Calculated properties

DLPNO-CCSD(T)/CBS//B3LYP-D4 plus ωB97M-V/SMD solvation predicts that the aqueous cleavage of the Si-O bond of SiH3-OSiH3 (a cluster model of hydrogen silsesquioxane) by acid hydrolysis with H3O⁺ (microsolvated by 3 extra waters, 1 mol/L etchant, associative route) (remark: this method missed its lab check; probably too high, as the hydronium must stay beside the bond) has a ΔG of the reactant complex vs. separated reactants (25 °C) of 39.0 kJ/mol, a ΔG of the first intermediate (adduct) vs. separated reactants at 25 °C of 74.7 kJ/mol, a relative free energy of the second transition structure (H transfer) at 25 °C, with the sum of the isolated reactants set to zero of 77.5 kJ/mol, a free energy of intermediate 2 (an adduct) with respect to the isolated reactants at 25 °C of 73.2 kJ/mol, a Gibbs energy of the third activated complex (breaking of the Si-O bond and transfer of H) minus that of the separated reactants at 25 °C of 78.3 kJ/mol and a Gibbs free energy change from the separated reactants to the product complex at 25 °C of 52.7 kJ/mol.
PW6B95-D3(BJ)//ωB97X-D3(BJ) gives the prereaction complex for the addition WOCl4(g) + N2H4(g) → W(NH2NH)(OH)Cl4(g) (S = 0) (remark: not checked against measurements) a ΔH(298 K) relative to separated reactants of -79.7 kJ/mol.